First-principles data

Within r2SCAN, F₂HTl (R-3m, rhombohedral) (-0.5% [0001] uniaxial strain) is found to have a lattice constant a of 4.290 Å, a lattice constant c of 14.61 Å, a density of 5.207 g/cm³, a mean distance to the nearest neighbour of 1.552 Å, a shortest distance from Tl to its first shell of neighbours of 2.796 Å and a longest distance from Tl to its first shell of neighbours of 2.796 Å.
CuRbS (P6₃/mmc, hexagonal) was studied in HSE06 (remark: without LO-TO splitting), where its highest zone-center phonon frequency equals 224 cm⁻¹.